With GGA-PBE, we obtain for alpha-quartz SiO2 [P3221] an energy relative to the P41212 phase of -7.90 meV/atom.